Computed values

At the r²SCAN, Reuss's bound at 300 K level, Ti3MoGa2 (P-3m1) shows a Reuss bulk modulus KR at 300 K (r2SCAN) of 147.5 GPa. According to r²SCAN+rVV10, Reuss's bound at 300 K, Ba2 Bi2 O2 Te3 (C2/m, No. 12) has a Reuss bulk modulus KR at 300 K (r2SCAN) of 32.5 GPa. According to r²SCAN, Reuss's bound at 300 K, B1 Ca1 H1 O3 (P2_1/c, No. 14) has a Reuss bulk modulus KR at 300 K (r2SCAN) of 70.1 GPa. According to r²SCAN+rVV10, Reuss's bound at 300 K, full-Heusler ScPd2Sn has a Reuss bulk modulus KR at 300 K (r2SCAN) of 133.8 GPa. According to r²SCAN, Reuss's bound at 300 K, In1 S2 Ta1 (P-6m2, No. 187) has a Reuss bulk modulus KR at 300 K (r2SCAN) of 51.3 GPa. At the r²SCAN, Reuss's bound at 300 K level, scheelite-type ZrGeO4 shows a Reuss bulk modulus KR at 300 K (r2SCAN) of 217.0 GPa. When it is measured, the bulk modulus is 238 GPa. At the r²SCAN+rVV10, Reuss's bound at 300 K level, As1 Te1 Ti1 (Immm, No. 71) shows a Reuss bulk modulus KR at 300 K (r2SCAN) of 84.9 GPa. According to r²SCAN+rVV10, Reuss's bound at 300 K, Al2 Mg1 S4 (I-4, No. 82) has a Reuss bulk modulus KR at 300 K (r2SCAN) of 44.8 GPa.